Crystal & Symmetry & Theory & Remark & Calculated smallest direct band-gap energy E$_{g}$,dir [eV] \\
\hline
RuVO$_{5}$ & Cmcm & r²SCAN+U & - & 0.68 \\
TmBiO$_{3}$ & R$\bar{3}$ & HSE06 hybrid DFT & 4f levels left out & 4.37 \\
Sr$_{3}$Fe$_{2}$O$_{5}$Br$_{2}$ & I4/mmm & r²SCAN+U & - & 2.66 \\
LiCuF$_{4}$ & P2$_{1}$/c & HSE06 hybrid DFT & - & 3.46 \\
LiMn$_{2}$FeO$_{4}$ & I$\bar{4}$2m & r2SCAN meta-GGA & - & 1.12 \\
Ag3Au2In5Se10 & P1 & r²SCAN+rVV10 & - & 0.98 \\
Na$_{2}$S$_{2}$O$_{7}$ & C2 & r2SCAN meta-GGA & - & 5.99 \\
LiMnVF$_{6}$ & P$\bar{3}$1c & GGA-PBE & - & 0.33 \\